Within GAM, Sr2CuZn2Sb3 (space group P63/mmc) (at 1.5 GPa) is found to have a V/N of 27.8 Å³ per atom. Y4RuNi3 (space group I4/mmm) (I4/mmm order with 42% unlike pairs) was studied in SevenNet-l3i5 (machine-learned potential), where its energy relative to the ordered P4/mmm structure equals -0.690 meV atom⁻¹. Within vdW-DF, rhombohedral ScAuTe2 (space group No. 166) is found to have an enthalpy of formation of -0.58 eV per atom. Within PET-OMAD-S (machine-learned potential), tetragonal potassium bromoplatinate (K2PtBr6) (space group No. 128) (+0.75% biaxial strain in the (001) plane) is found to have an E(ε) − E(0) of 0.177 meV atom⁻¹ and an average in-plane normal stress (+ tensile, − compressive) of 0.108 GPa. Within GFN1-xTB (tight binding), rhombohedral GeSi8C (space group No. 160) (-4.5% uniaxial strain along [11-20]) (remark: doubtful: this method may have relaxed the cell to another structure than the given one) is found to have a V/N of 20.2 Å³ per atom. Within rVV10, monoclinic C6H14N2 (space group No. 14) (+0.75% biaxial strain in the (001) plane) is found to have a directional harmonic mean hole mass ⟨1/mh*⟩⁻¹ of 2.257 m₀, an E(ε) − E(0) of 0.041 meV atom⁻¹ and an average in-plane normal stress (+ tensile, − compressive) of 0.117 GPa. Within DFT-r2SCAN, rhombohedral Ca4Ag3Ge (space group No. 166) (-1.6% uniaxial strain along [11-20]) is found to have a lattice parameter c of 25.73 Å, a density ρ of 4.727 g/cc, a mean NN distance of 3.102 Å, a shortest bond length from Ge to its first coordination sphere of 3.114 Å, a longest Ge bond length in the first coordination shell of 3.155 Å and a strain averaged over the two transverse directions of 0.439 %. Within mBEEF, Ag4In2SnSb (space group Pm) is found to have a near-Fermi-level density of states (DOS, window half-width ≈ 0.2 eV) of 0.367 states/eV per atom. Within PET-MAD-S 1.6 (machine-learned potential), monoclinic Ba3MoO6 (space group No. 12) (remark: without LO-TO splitting) is found to have a highest phonon wavenumber at q = 0 (without LO–TO splitting) of 762 cm^-1. tetragonal ZrIr6Al (space group No. 123) was studied in DFT-PBEsol, where its computed electronic band gap equals 0.00 eV. Within DFT-PBEsol, tetragonal Cd4SnSe5 (space group No. 139) is found to have a near-Fermi-level density of states (DOS, window half-width ≈ 0.2 eV) of 0.174 states/eV per atom. Within r²SCAN+D3(BJ), 2H β-gallium(II) selenide (-0.5% uniaxial strain along [0001]) is found to have a median optical transition energy of 5.112 eV, an E(ε) − E(0) of 0.142 meV atom⁻¹ and a uniaxial stress (tension positive) of -0.232 GPa.